Crystal; Symmetry; System; Functional; Surface energy [J/m²]
FeSi-type RuSi; P213; (001) surface, 11.8 Å film; DFT (PBE); 2.11